chalcopyrite beryllium silicon nitride (space group I4̄2d), +1.5% isotropic strain within the (100) plane
functional: PBEsol on HSE06 bands + spin-orbit coupling
cross-plane electron mobility (normal to the strained plane, 300 K): 635.8 cm²/Vs
one-third of the trace of the hole mobility tensor at 300 K: 90.29 cm²/Vs
average hole mobility in the strained plane at 300 K: 83.24 cm²/Vs
hole mobility perpendicular to the strained plane at 300 K: 104.4 cm²/Vs